Computed values

According to r²SCAN, orthorhombic BO₂SeY (Cmc2₁) has a bulk over shear modulus of 3.01, a longitudinal sound speed of 4.78 km/s, a transverse sound speed of 2.29 km/s, a mean sound speed of 2.58 km/s, a Debye temperature of 285 K and a minimum lattice thermal conductivity of 0.72 W/(m K).